Simulation summary

r2SCAN on r2SCAN+rVV10 geometries run on isolated slab with 6 metal-atom layers built from bulk P21/c Hf₀.₅Zr₀.₅O₂ in the (010) orientation, layered Hf/Zr ordering, 4 adsorbed H₂O per face, 27 Å² surface cell (remark: the same calculation in r2SCAN+rVV10 missed its lab check) finished: surface energy (mean of both faces, relative to the crystal and free H2O at 0 K) = -0.99 J/m2, energy change from the bare film (per H2O taken up, negative if favorable) = -1.019 eV
HSE06 on r2SCAN+rVV10 geometries run on slab model of the tetragonal HfO₂ (001) surface (P42/nmc, free-standing, 2 cation layers), Miller indices based on a 3.6 × 3.6 × 5.2 Å unit cell, in-plane lattice constants relaxed with symmetry imposed, areas taken before relaxation, unpassivated (remark: not checked against measurements; keeps its phase only while its symmetry is held) finished: surface energy (mean of both faces) = 0.59 J/m2, energy relative to the bulk monoclinic (P21/c) phase = 625.8 meV per cation, magnitude of the difference between its faces' vacuum levels = 0.00 eV
r2SCAN+rVV10 run on polar o-phase (Pca21) ZrO₂ (101) film with 6 layers of metal ions and vacuum on both sides, P ∥ c, 1×2 cell, 1 O²⁻ moved (P− face → P+ face) per 74 Å² (remark: not checked against measurements) finished: surface energy (mean of both faces) = 1.95 J/m2, energy relative to the bulk monoclinic (P21/c) phase = 788.4 meV per cation, energy of the crystal that it was cut from relative to the bulk monoclinic (P21/c) phase = 34.8 meV per cation, energy change from the bare film (per pair of charges put on the faces, negative if favorable) = -0.926 eV, vacuum level at the polarization's positive face minus that at its negative face = 0.28 eV, change in ionisation energy from the bare film (from the bulk band edge, mean of both faces) = 0.14 eV